First-principles data

1. thortveitite (Sc2Si2O7) [C2/m], Pd substituting for Sc, 25% Pd: vdW-DF-cx total magnetization of the cell 1 μ_B, largest atomic spin magnetic moment 0.599 μ_B
2. Cu2ZnAl2 [P2/c]: HSE06 average DOS within approximately ±0.4 eV of the Fermi level 0.191 states/eV per atom
3. (11-20) KZnP surface [P-6m2], 8.1-Å-thick slab: HSE06 average distance from each atom to its closest neighbor 2.550 Å, z_max − z_min of the slab's atomic positions 7.127 Å, minimum nearest-neighbour distance 2.194 Å
4. ordered Zr0.75Ti0.25Te3 [Cm]: r2SCAN computed band-gap energy 0.00 eV
5. Tl2HfBr2I4 [C2/m]: PET-MAD-S 1.6 (machine-learned potential) ΔEf -1.24 eV per atom
6. K2FeC4O4 [Fddd], Rh substituting for Fe (Rh(Fe)), 1 of 4 replaced: r2SCAN total magnetization of the cell 1 μ_B, largest atomic spin magnetic moment 0.054 μ_B
7. Rb2VF4 [I4/mmm], Ba substituting for Rb (Ba(Rb)), 1 of 8 replaced: PBEsol (remark: doubtful) total magnetization of the cell 0.121 μ_B, largest atomic spin magnetic moment 2.377 μ_B
8. TiTa4NbC6 [P3m1], neutral Ta monovacancy (V(Ta)) (site 3 of 4), supercell size: 48 atoms: r2SCAN+rVV10 average DOS within approximately ±0.4 eV of the Fermi level 0.287 states/eV per atom
9. Mg3CdF8 [Cmmm], neutral Mg vacancy (site 2 of 2), 24-atom cell: WC total magnetization of the cell 2 μ_B, largest atomic spin magnetic moment 0.271 μ_B
10. SrCaRuH6 [F-43m]: SevenNet-0 (machine-learned potential) ΔEf -0.63 eV per atom
11. Cs2As3 [Fmmm]: GW (G₀W₀@r2SCAN) computed band-gap energy 1.59 eV
12. (11-20) FeNi6 surface [R-3], 9.8-Å-thick slab: EAM (force field) surface energy σ 1.98 J m⁻²